crystal; case; functional; remark; result
SiO2 film on the Si(110) substrate; "Si atom (bonded to 4 O at 1.58 to 1.74 Å; 2.3 Å from the defect's centre; 3.3 Å into the amorphous SiO2 from the interface) at interstitial H (charge +1; 4.3 Å into the amorphous SiO2 from the interface) in a stack"; PBEsol ΔSCF on HSE06 geometries; "atoms' shifts narrowly missed their lab check; one small model of the interface; the frozen core made Si's shifts 12% too large in test molecules; includes this model's interface dipole"; "Si 2p core-level shift relative to the mean binding energy inside defect-free Si 4.93 eV; initial-state component of the Si 2p binding-energy shift, referenced to the average peak position inside the pristine silicon 2.78 eV; Si 2p XPS shift, screening part (ref. average peak position inside defect-free silicon) 2.15 eV"
SiO2 layer on the 4H-SiC(11-20) surface; "Si atom (bonded to 4 O at 1.60 to 1.62 Å; 5.4 Å into the amorphous SiO2 from the interface) in a stack"; HSE06 ΔSCF; "atoms' shifts narrowly missed their lab check; one small model of the interface; the frozen core made Si's shifts 12% too large in test molecules; includes this model's interface dipole"; Si 2p CLS vs. mean BE inside 4H-SiC 2.27 eV
silicon (Si); Ge_Si-Se_Si, charge +2, atom: Si with 3 Si at 2.35 to 2.36 Å and 1 Se at 2.49 Å, 2.5 Å from the defect; HSE06 ΔSCF on r2SCAN geometries; "such values missed their lab check; one k-point can split like atoms by about 0.3 eV; the frozen core may make Si's shifts 10 to 20% too large"; ΔE_B(Si 2p) relative to the perfect crystal 1.52 eV